DFT results

With PBE, we obtain for Cu₂ZrPd (space group P4/mmm, no. 123) a density of states within about 0.2 eV of the Fermi level of 0.796 states/eV per atom and a mean Fermi velocity of 3.562 10⁵ m/s.
Calculations on Cu₂RhPt (space group P3m1, no. 156) with MACE-MPA-0 (machine-learned potential) yield a bulk modulus of 179 GPa.
Calculations on Ni₃AgAl₄ (space group Cmmm, no. 65) with PBEsol yield a volume of 13 Å³/atom.
Calculations on Co₂PdNi₃ (space group P3m1, no. 156) (-4.5% biaxial strain in the (0001) plane) with EAM (force field) yield an energy relative to the unstrained cell of 61.21 meV/atom and a mean in-plane stress, positive in tension of -20.70 GPa.
Calculations on Bi3Sb (space group Pm) with PET-OMAD-S (machine-learned potential) yield a volume of 33 Å³/atom.
With r2SCAN, we obtain for HfTi₄C₂N₃ (space group R3m, no. 160) (+0.5% biaxial strain in the (0001) plane) a lattice constant a of 3.093 Å, a lattice constant c of 37.37 Å, a density of 7.018 g/cm³, a mean distance to the nearest neighbour of 2.159 Å, a shortest distance from Ti to its first shell of neighbours of 2.132 Å and a longest distance from Ti to its first shell of neighbours of 2.196 Å.
Measurements on ZnCr2Se4 (Fd-3m) find an ordered moment of 3 μB (for Cr, 4.2 K). With PBE, we obtain for spinel ZnCr₂Se₄ a largest spin moment on one atom of 2.845 μB.
Calculations on Hf₃Zr₂CN₄ (space group R3m, no. 160) with PBE (remark: doubtful: it includes the strain energy of another functional's geometry) yield a formation energy of -1.7 eV/atom.
With LDA, we obtain for Cd2HgF6 (space group Immm) (-2% biaxial strain in the (100) plane) a volume of 13 Å³/atom.
With LDA (VWN), we obtain for ordered Sc₀.₅Ga₀.₅N (space group P3m1, no. 156) an electron effective mass of 0.22 m_e.
Calculations on CoWP (space group Pnma, no. 62) (+2.4% shear strain between [010] and [001]) with WC yield a theoretical band gap of 0.0 eV.
With PBE, we obtain for CoCuZn4Hg4 (space group Cmm2) (-2.4% uniaxial strain along [100]) a density of states within about 0.4 eV of the Fermi level of 0.300 states/eV per atom, an energy relative to the unstrained cell of 2.463 meV/atom and a uniaxial stress, positive in tension of -1.641 GPa.